crystal	space group	theory	density of electronic states g(E) within roughly 0.2 eV on either side of the Fermi level [states/eV per atom]
A15 Zr3Sn	#223	WC	1.419